1. SrMgCd5 (I-4m2): DFT (PBEsol) lowest zone-centre optic mode frequency (negative when imaginary) 56.61 1/cm, ρab (phonon-limited, 300 K) 13.49 μΩ cm, phonon resistivity ρph parallel to c at room temperature 10.95 μΩ cm, λep 0.284, electron mean free path (EMFP) at room temperature 14.65 nm